First-principles data

formula	symmetry	theory	result
monoclinic TmCrCl$_{6}$	C2, No. 5	r²SCAN+U+rVV10	intralayer hole effective mass 5.5 m₀; hole DOS mass m$_{dh}$ 3.8 m₀; effective density of states for holes at T = 300 K 1.9e+20 cm⁻³; spacing between the uppermost valence band and the next one of like spin 0.10 eV; energy separation between the spin-up and spin-down valence-band maxima 0.30 eV
monoclinic C$_{13}$H$_{10}$CuN$_{2}$O$_{4}$	P2$_{1}$, No. 4	r²SCAN+rVV10	intralayer hole effective mass 34 m₀; hole DOS mass m$_{dh}$ 7.5 m₀; effective density of states for holes at T = 300 K 5.1e+20 cm⁻³; spacing between the uppermost valence band and the next one of like spin 0.00 eV; energy separation between the spin-up and spin-down valence-band maxima 0.15 eV
orthorhombic ordered CrSeI$_{0.5}$Br$_{0.5}$	Pmm2, No. 25	r²SCAN+rVV10	intralayer hole effective mass 0.19 m₀; hole DOS mass m$_{dh}$ 0.78 m₀; effective density of states for holes at T = 300 K 1.7e+19 cm⁻³; spacing between the uppermost valence band and the next one of like spin 0.05 eV; energy separation between the spin-up and spin-down valence-band maxima 0.07 eV
CrOBr	Pmmn	r²SCAN+U+rVV10	intralayer hole effective mass 0.88 m₀; hole DOS mass m$_{dh}$ 0.92 m₀; effective density of states for holes at T = 300 K 2.2e+19 cm⁻³; spacing between the uppermost valence band and the next one of like spin 0.39 eV; energy separation between the spin-up and spin-down valence-band maxima 0.96 eV
orthorhombic Cm$_{4}$O$_{3}$Br$_{4}$	Pmm2, No. 25	r²SCAN+rVV10	intralayer hole effective mass 2.1 m₀; hole DOS mass m$_{dh}$ 2.5 m₀; effective density of states for holes at T = 300 K 1e+20 cm⁻³; spacing between the uppermost valence band and the next one of like spin 2.99 eV; energy separation between the spin-up and spin-down valence-band maxima 0.24 eV
Sc7Cl10	C2/m	DFT-r2SCAN	intralayer hole effective mass 3.9 m₀; hole DOS mass m$_{dh}$ 4.4 m₀; effective density of states for holes at T = 300 K 2.3e+20 cm⁻³; spacing between the uppermost valence band and the next one of like spin 0.01 eV; energy separation between the spin-up and spin-down valence-band maxima 0.07 eV
triclinic C$_{15}$H$_{12}$CoN$_{6}$O$_{3}$	P$\bar{1}$, No. 2	r²SCAN+rVV10	intralayer hole effective mass 2.0 m₀; hole DOS mass m$_{dh}$ 2.6 m₀; effective density of states for holes at T = 300 K 1.1e+20 cm⁻³; spacing between the uppermost valence band and the next one of like spin 0.11 eV; energy separation between the spin-up and spin-down valence-band maxima 0.05 eV
orthorhombic PuOBr$_{2}$	Immm, No. 71	r²SCAN+rVV10	intralayer hole effective mass 2.4 m₀; hole DOS mass m$_{dh}$ 10 m₀; effective density of states for holes at T = 300 K 7.9e+20 cm⁻³; spacing between the uppermost valence band and the next one of like spin 0.00 eV; energy separation between the spin-up and spin-down valence-band maxima 0.89 eV
monoclinic V$_{3}$OF$_{11}$	P2$_{1}$, No. 4	r²SCAN+U+rVV10	intralayer hole effective mass 5.7 m₀; hole DOS mass m$_{dh}$ 11 m₀; effective density of states for holes at T = 300 K 9.1e+20 cm⁻³; spacing between the uppermost valence band and the next one of like spin 0.00 eV; energy separation between the spin-up and spin-down valence-band maxima 0.26 eV
monoclinic AgNpBr$_{6}$	C2/m, No. 12	r²SCAN+rVV10	intralayer hole effective mass 1.5 m₀; hole DOS mass m$_{dh}$ 2.4 m₀; effective density of states for holes at T = 300 K 9.2e+19 cm⁻³; spacing between the uppermost valence band and the next one of like spin 0.10 eV; energy separation between the spin-up and spin-down valence-band maxima 0.01 eV
AgCo2F12	P-1	r²SCAN+U+rVV10	intralayer hole effective mass 6.9 m₀; hole DOS mass m$_{dh}$ 7.2 m₀; effective density of states for holes at T = 300 K 4.8e+20 cm⁻³; spacing between the uppermost valence band and the next one of like spin 0.18 eV; energy separation between the spin-up and spin-down valence-band maxima 0.06 eV
monoclinic Na$_{2}$SrMnBr$_{8}$	P2/m, No. 10	r²SCAN+U+rVV10	intralayer hole effective mass 1.4 m₀; hole DOS mass m$_{dh}$ 0.66 m₀; effective density of states for holes at T = 300 K 1.4e+19 cm⁻³; spacing between the uppermost valence band and the next one of like spin 0.18 eV; energy separation between the spin-up and spin-down valence-band maxima 0.12 eV
C10H8CuN10	P21/c	r²SCAN+rVV10	intralayer hole effective mass 6.8 m₀; hole DOS mass m$_{dh}$ 4.9 m₀; effective density of states for holes at T = 300 K 2.7e+20 cm⁻³; spacing between the uppermost valence band and the next one of like spin 0.00 eV; energy separation between the spin-up and spin-down valence-band maxima 0.09 eV
triclinic AmCl$_{4}$	P$\bar{1}$, No. 2	r²SCAN+rVV10	intralayer hole effective mass 4.1 m₀; hole DOS mass m$_{dh}$ 2.3 m₀; effective density of states for holes at T = 300 K 9e+19 cm⁻³; spacing between the uppermost valence band and the next one of like spin 0.17 eV; energy separation between the spin-up and spin-down valence-band maxima 1.51 eV
monoclinic V$_{3}$IBr$_{7}$	Cm, No. 8	r²SCAN+U+rVV10	intralayer hole effective mass 6.3 m₀; hole DOS mass m$_{dh}$ 11 m₀; effective density of states for holes at T = 300 K 8.8e+20 cm⁻³; spacing between the uppermost valence band and the next one of like spin 0.20 eV; energy separation between the spin-up and spin-down valence-band maxima 1.26 eV
triclinic V$_{3}$TeI$_{4}$Br$_{3}$	P1, No. 1	r²SCAN+U+rVV10	intralayer hole effective mass 2.0 m₀; hole DOS mass m$_{dh}$ 2.9 m₀; effective density of states for holes at T = 300 K 1.3e+20 cm⁻³; spacing between the uppermost valence band and the next one of like spin 0.01 eV; energy separation between the spin-up and spin-down valence-band maxima 0.09 eV
triclinic AgBrF$_{3}$	P1, No. 1	r²SCAN+rVV10	intralayer hole effective mass 1.5 m₀; hole DOS mass m$_{dh}$ 3.1 m₀; effective density of states for holes at T = 300 K 1.4e+20 cm⁻³; spacing between the uppermost valence band and the next one of like spin 0.23 eV; energy separation between the spin-up and spin-down valence-band maxima 0.01 eV
monoclinic MgPuBr$_{4}$	P2/m, No. 10	r²SCAN+rVV10	intralayer hole effective mass 6.9 m₀; hole DOS mass m$_{dh}$ 10 m₀; effective density of states for holes at T = 300 K 8.5e+20 cm⁻³; spacing between the uppermost valence band and the next one of like spin 0.06 eV